We ran HISS+SOC on the (001) surface of CuIn2Sb2 [P21/c] (8.4 Å film) (remark: doubtful) and found that its electronic density of states near the Fermi level (within about 0.2 eV) is 0.166 states/eV per atom.
When NbTi (1 0 1) [P4/nmm, No. 129] (t$_{film}$ = 11.6 Å) is calculated with PBEsol, the electronic density of states near the Fermi level (within about 0.2 eV) is 1.603 states/eV per atom.
We ran PBEsol on the (110) surface of Sc2HfCu [P4/mmm] (6.7 Å film) and found that its electronic density of states near the Fermi level (within about 0.2 eV) is 1.317 states/eV per atom.
We ran r2SCAN on Pd$_3$Ta (0 0 1) [P2$_1$/m, No. 11] (t$_{film}$ = 9.0 Å) and found that its electronic density of states near the Fermi level (within about 0.2 eV) is 0.685 states/eV per atom.
When Mo$_3$Ta$_2$ (0001) [R$\bar{3}$m, No. 166] (t$_{film}$ = 13.9 Å) is calculated with HSE12s, the electronic density of states near the Fermi level (within about 0.2 eV) is 0.585 states/eV per atom.
We ran HSE06 on a (001) film of YZn3 (about 10 Å thick) and found that its electronic density of states near the Fermi level (within about 0.2 eV) is 0.516 states/eV per atom.
We ran LDA (VWN) on the (111) surface of In3Sn [Pm-3m] (8.1 Å film) (remark: doubtful) and found that its electronic density of states near the Fermi level (within about 0.2 eV) is 0.423 states/eV per atom.
When Au$_4$Lu (1 0 1) [I4/m, No. 87] (t$_{film}$ = 10.5 Å) is calculated with BEEF-vdW, the electronic density of states near the Fermi level (within about 0.2 eV) is 0.367 states/eV per atom.
We ran r2SCAN on CuRhTi (1 1 0) [I4mm, No. 107] (t$_{film}$ = 11.1 Å) and found that its electronic density of states near the Fermi level (within about 0.2 eV) is 0.689 states/eV per atom.
We ran LDA on a two-dimensional crystal of Se$_6$TaZr$_2$ [R$\bar{3}$, No. 148] (layer count 2) (remark: doubtful: the average over energy may be far from the value at the Fermi level itself, and can even change the other way) and found that its electronic density of states near the Fermi level (within about 0.2 eV) is 0.429 states/eV per atom.
When a film, in (001) orientation, of Ba$_2$Ga$_2$Pd (≈11-Å-thick layer with the outermost Ga substituted by Al, indices in the ordered crystal's lattice basis) is calculated with r2SCAN, the electronic density of states near the Fermi level (within about 0.2 eV) is 0.746 states/eV per atom.
When MnTiV$_2$ (1 0 0) [Immm, No. 71] (t$_{film}$ = 4.4 Å) is calculated with BEEF-vdW (remark: doubtful), the electronic density of states near the Fermi level (within about 0.2 eV) is 1.145 states/eV per atom, the spin polarization around the Fermi energy is -6.69 % and the maximum atom-resolved spin moment is 3.211 Bohr magnetons.